Simulation summary

DFT (r2SCAN) gives hexagonal Y$_{3}$CuSnS$_{7}$ (P6$_{3}$) a wavenumber of the most intense Raman band of 348 cm-1, an area % of the strongest Raman peak of 51, a Raman scattering efficiency S of the strongest mode of 3300 ×10⁻⁹ per cm per sr, a Raman efficiency summed over all modes of 6500 ×10⁻⁹ per cm per sr and a directionally averaged high-frequency permittivity of 7.07. DFT (r2SCAN) gives tetragonal Zr$_{3}$TiO$_{8}$ (I$\bar{4}$2m) a wavenumber of the most intense Raman band of 307 cm-1, an area % of the strongest Raman peak of 32, a Raman scattering efficiency S of the strongest mode of 380 ×10⁻⁹ per cm per sr, a Raman efficiency summed over all modes of 1200 ×10⁻⁹ per cm per sr and a directionally averaged high-frequency permittivity of 5.25. r2SCAN+rVV10 and r2SCAN gives AgAlP2Se6 (C2) a wavenumber of the most intense Raman band of 210 cm-1, an area % of the strongest Raman peak of 59, a Raman scattering efficiency S of the strongest mode of 15000 ×10⁻⁹ per cm per sr, a Raman efficiency summed over all modes of 25000 ×10⁻⁹ per cm per sr and a directionally averaged high-frequency permittivity of 7.71. r2SCAN+rVV10 and r2SCAN predicts that rhombohedral In$_{7}$Te$_{10}$ (R32) has a wavenumber of the most intense Raman band of 129 cm-1, an area % of the strongest Raman peak of 26, a Raman scattering efficiency S of the strongest mode of 9000 ×10⁻⁹ per cm per sr, a Raman efficiency summed over all modes of 35000 ×10⁻⁹ per cm per sr and a directionally averaged high-frequency permittivity of 8.42.